Crystal & Space group & Theory & Interlayer sliding barrier [meV/Å²] & Interlayer slip barrier (harder-to-shear interface if there are two) [meV/Å²] \\
\hline
Ge$_{2}$Te & Cmcm, #63 & r2SCAN+D4 & 6.45 & 6.45 \\